Simulation summary

interstitial H in amorphous In-W-Zn-O with an In:W:Zn atomic ratio of 3:1:2, S1 (155-atom structural model)
functional: HSE06 (relaxed in HSE06)
remark: a learned potential made the glass; the activation energy is too high, to judge by measurements on In-Ga-Zn oxides
long-range Em from the lowest-energy site in the +1 charge state: 1.10 eV